Calculated properties

| crystal | case | theory | remark | ¹⁷O C_Q [MHz] |
|---|---|---|---|---|
| InGaZnO₄ in the amorphous phase | O atom (bonded to 1 In and 2 Ga; 2.13 Å from the defect) at an O vacancy (charge +2; the missing O was bonded to 3 In and 1 Ga; nearest metals In at 2.2 Å, Ga at 2.2 Å, In at 2.4 Å, In at 2.9 Å and Zn at 3.5 Å) | HSE06 on r2SCAN geometries | such values missed their lab check; a learned potential made the glass | 5.55 |